DFT results

r²SCAN+D4 predicts that As4S4 in C2/c has an E_form of -0.2 eV atom⁻¹. In experiments on As4S4 (C2/c), the formation enthalpy is -31 kJ/mol for AsS (β, 298.15 K). r2SCAN meta-GGA predicts that the (112) Rb3W2Si2N8 surface in P-4m2 has a surface energy of 1.0 J m-2. r2SCAN meta-GGA predicts that the (101) surface of BeSiB2 in I41/amd has an E_vac − E_F of 4.3 eV. HSE06 with spin-orbit coupling gives In3BiSe in P21/m a SOC-induced band gap narrowing (HSE06) of 0.00 eV. r2SCAN meta-GGA predicts that Pt5Cd2AlSi7 in Imm2 has a volumetric mass density of 9.29 g cm⁻³, a formation energy ΔE_cp relative to the most competing phases of 6 meV atom⁻¹, a cohesive energy E_c of 4.99 eV atom⁻¹ and a total DOS at the Fermi energy of 0.26 per eV per atom. HSEsol predicts that NaMg15Zn15GaTe32 in P1 has an E_form of -0.8 eV atom⁻¹. r2SCAN meta-GGA predicts that the (010) surface of CaAu in Cmcm has a surface energy of 0.6 J m-2. HSE06 hybrid DFT predicts that B4As3P in P-43m has a V/N of 13 Å3/atom. r2SCAN meta-GGA gives Mn40Fe15P in P1 a net magnetization of 0.0 μB/atom. r2SCAN meta-GGA predicts that ThCu2Zn9 in I41/amd has a net magnetization of 0.0 μB/atom. r²SCAN+D4 predicts that NbO(AsO4) in P4/n has a shear modulus G of 56 GPa and an E-modulus of 130 GPa. r2SCAN meta-GGA predicts that an interstitial H atom in MgGaAlSnN4 in I-4 (remark: may include the filling of a band) has a single-atom hydrogen binding energy in the host of -1.86 eV. HSEsol gives BeCd7SnSi7As12P4 in P1 a calculated E_gap of 1.8 eV. revTPSS predicts that Mg3Pt3Au2B in P-62m has a net magnetization of 0.0 μB/atom. HSE06 hybrid DFT predicts that SrWN2 in P63/mmc has a calculated minimum direct band gap of 1.77 eV and a calculated fundamental gap including spin–orbit effects of 0.33 eV. r2SCAN meta-GGA predicts that Nb3P2N2 in P-6m2 has an E_form of -0.9 eV atom⁻¹.